formula, symmetry, system, functional, remark, result
Na1 Pd3, No. 139, +2% equibiaxial strain in (001), LDA, -, electronic DOS in a window of about ±0.2 eV centered on the Fermi energy 1.254 states/eV per atom; mean carrier speed at the Fermi energy 1.879 10⁵ m/s
Mg2CuGeO4, Cm, -1.5% uniaxial strain along [001], LDA, -, electronic DOS in a window of about ±0.2 eV centered on the Fermi energy 0.308 states/eV per atom
Mn2 Nb1 Ru4 Ta1, No. 166, -1% equibiaxial strain in (0001), PBE, -, electronic DOS in a window of about ±0.2 eV centered on the Fermi energy 0.745 states/eV per atom; spin polarisation near the Fermi level 70.51 %; maximum atom-resolved spin moment 3.446 μB; strain energy 3.977 meV per atom; mean in-plane stress (negative in compression) -4.356 GPa
Ag6InSn, P4/mmm, +3% biaxial strain in the (001) plane, PBE, -, electronic DOS in a window of about ±0.2 eV centered on the Fermi energy 0.293 states/eV per atom
AuCuGe2, P-3m1, +2% biaxial strain in the (10-10) plane, LDA, -, electronic DOS in a window of about ±0.2 eV centered on the Fermi energy 0.373 states/eV per atom; mean carrier speed at the Fermi energy 9.634 10⁵ m/s
C5 Ta3 W2, No. 139, "ε_biax = +1.6% in the (001) plane, all other strains zero", PBE, -, electronic DOS in a window of about ±0.2 eV centered on the Fermi energy 0.390 states/eV per atom; strain energy 14.65 meV per atom; mean in-plane stress (negative in compression) 12.87 GPa
Cr1 Mo1 Si2, No. 4, -, LDA+SOC, -, electronic DOS in a window of about ±0.2 eV centered on the Fermi energy 0.898 states/eV per atom
Hf1 S1 Te1, No. 186, lattice fixed to that of MoSTe, PBE, -, electronic DOS in a window of about ±0.2 eV centered on the Fermi energy 0.870 states/eV per atom
NbTiSi2, Cmmm, -, PBE, -, electronic DOS in a window of about ±0.2 eV centered on the Fermi energy 0.518 states/eV per atom
VNbSi2, Pmmm, on the lattice of ZrNbSi2, revPBE, -, electronic DOS in a window of about ±0.2 eV centered on the Fermi energy 0.765 states/eV per atom; mean carrier speed at the Fermi energy 4.640 10⁵ m/s
O4 Ti1 V1, No. 119, I-4m2 symmetry prior to optimization, SCAN, -, electronic DOS in a window of about ±0.2 eV centered on the Fermi energy 0.554 states/eV per atom; spin polarisation near the Fermi level 99.99 %; maximum atom-resolved spin moment 1.057 μB
Ba2TiTaO6, P4/mmm, -1% biaxial strain in the (001) plane, RPBE, -, electronic DOS in a window of about ±0.2 eV centered on the Fermi energy 0.238 states/eV per atom
TiMoS4, Pm, -, PBE+D3(BJ), -, electronic DOS in a window of about ±0.2 eV centered on the Fermi energy 0.574 states/eV per atom
Fe2SSe, P4/nmm, "+3% biaxial strain in the (001) plane, other dimensions held", PW91, doubtful, electronic DOS in a window of about ±0.2 eV centered on the Fermi energy 0.633 states/eV per atom
Al1 Co1 Ni1, No. 107, -, PBE, -, electronic DOS in a window of about ±0.2 eV centered on the Fermi energy 1.417 states/eV per atom; mean carrier speed at the Fermi energy 1.825 10⁵ m/s; spin polarisation near the Fermi level -62.84 %; maximum atom-resolved spin moment 0.978 μB
TiNb4Ru5, P4/mmm, -, PBEsol, -, electronic DOS in a window of about ±0.2 eV centered on the Fermi energy 1.015 states/eV per atom
Hf1 N1, No. 194, -3% equibiaxial strain in (0001), PBE, -, electronic DOS in a window of about ±0.2 eV centered on the Fermi energy 0.287 states/eV per atom; strain energy 41.89 meV per atom; mean in-plane stress (negative in compression) -19.37 GPa
Ba2RuPbO6, P4/mmm, -, PBEsol, doubtful, electronic DOS in a window of about ±0.2 eV centered on the Fermi energy 0.210 states/eV per atom; spin polarisation near the Fermi level -38.03 %
Pd1 Si4 Ti2 Zr1, No. 6, +1.5% equibiaxial strain in (010), revPBE, -, electronic DOS in a window of about ±0.2 eV centered on the Fermi energy 0.659 states/eV per atom
Au1 Ca2 S4 Sb1, No. 47, under 1.5 GPa pressure, r2SCAN, -, electronic DOS in a window of about ±0.2 eV centered on the Fermi energy 0.085 states/eV per atom
Nb1 S4 Ti1, -, 2D sheet, PBE, -, electronic DOS in a window of about ±0.2 eV centered on the Fermi energy 0.463 states/eV per atom; maximum atom-resolved spin moment 0.390 μB
Mo2Co, Fm-3m, at 4.5 GPa, AM05, -, electronic DOS in a window of about ±0.2 eV centered on the Fermi energy 1.240 states/eV per atom
CoNiGeSi, P21/m, -, optB88-vdW, -, electronic DOS in a window of about ±0.2 eV centered on the Fermi energy 0.396 states/eV per atom
corundum-type Ti2O3, No. 167, +1% equibiaxial strain in (10-10), PBEsol, doubtful, electronic DOS in a window of about ±0.2 eV centered on the Fermi energy 0.430 states/eV per atom
Co5Al2Cu, P3m1, -, PBE, -, electronic DOS in a window of about ±0.2 eV centered on the Fermi energy 0.813 states/eV per atom; spin polarisation near the Fermi level -44.56 %; maximum atom-resolved spin moment 1.634 μB
Mo2 N5 Ti1 Zr2, No. 166, -, PBEsol, "doubtful: the k-mesh, or the interpolation on it, may be too coarse", electronic DOS in a window of about ±0.2 eV centered on the Fermi energy 0.505 states/eV per atom
Sr2In3As3, P4mm, -, PBE+D2, doubtful, electronic DOS in a window of about ±0.2 eV centered on the Fermi energy 0.271 states/eV per atom
LiO8, C2/m, +1% biaxial strain in the (001) plane, r²SCAN+D3(BJ), -, electronic DOS in a window of about ±0.2 eV centered on the Fermi energy 0.375 states/eV per atom
As1 Co1 Pd1 Sb1, No. 25, -1.2% equibiaxial strain in (001), LAK, -, electronic DOS in a window of about ±0.2 eV centered on the Fermi energy 0.517 states/eV per atom
Cu1 Ta1 Zr1, No. 107, -, PBE, -, electronic DOS in a window of about ±0.2 eV centered on the Fermi energy 0.941 states/eV per atom
hexagonal HfB2, -, -, RPBE, -, electronic DOS in a window of about ±0.2 eV centered on the Fermi energy 0.093 states/eV per atom
Mo3Ir, Pm-3n, -, PBEsol, -, electronic DOS in a window of about ±0.2 eV centered on the Fermi energy 1.175 states/eV per atom